crystal, symmetry, method, result
Ca2CeTaN4, P2/m, HSE06, largest unsigned sphere-projected magnetic moment among cerium sites 0.57 Bohr magnetons
SrMnBr4, Cccm, HSE06, largest unsigned sphere-projected magnetic moment among manganese sites 4.58 Bohr magnetons
Mn2MoO6, P4_2/mnm, HSE06, largest unsigned sphere-projected magnetic moment among manganese sites 3.26 Bohr magnetons; largest unsigned sphere-projected magnetic moment among molybdenum sites 0.42 Bohr magnetons
CaPaF6, Fm-3m, HSE06, largest unsigned sphere-projected magnetic moment among protactinium sites 0.79 Bohr magnetons